We ran r2SCAN+rVV10 on a two-dimensional structure of CoCl3 (cobalt(III) chloride) (R-3) (3 layers) (remark: doubtful) and found that its average electron effective mass is 8.78 m_0.

We ran r2SCAN+SOC on BaZrWN4 (P21/m) and found that its average electron effective mass is 1.08 m_0.

We ran r2SCAN meta-GGA on Ba3SrSn2O8 (Cm) and found that its average electron effective mass is 0.39 m_0.

When Mg2AgAlS4 (I-42m) is calculated with r2SCAN meta-GGA, the average electron effective mass is 0.26 m_0.

We ran r2SCAN+rVV10 on MgMnF4 (C2/c) and found that its average electron effective mass is 0.52 m_0.

When a two-dimensional structure of GeBiTe3 (P-31m) (2 layers) is calculated with rVV10, the average electron effective mass is 0.09 m_0.

We ran r2SCAN-L on a two-dimensional structure of ScBi2SbSe6 (Cm) (2 layers) and found that its average electron effective mass is 0.24 m_0.

When NiCl2 (P63mc) is calculated with HISS (remark: doubtful), the average electron effective mass is 1.53 m_0.